| Formula | Space group | Theory | Interband ε2 (3 eV) | Interband ε2 (5 eV) |
|---|---|---|---|---|
| Ru2FeTa | P4/mmm | r2SCAN | 27 | 15 |